Calculated properties

formula	space group	system	theory	result
Cu$_{4}$Al$_{5}$	P$\bar{1}$	-	MACE-MPA-0 (machine-learned potential)	bulk modulus 103 GPa
Sc$_{6}$SnGeS$_{4}$	C2/m	+2% uniaxial strain along [010]	PBEsol	volume 18.7 Å³/atom